First-principles data

Within GLLB-SC, Pb$_2$Be$_2$SSe$_3$ (P3m1) is found to have a calculated smallest valence-to-conduction band gap at the same k-point of 1.648 eV.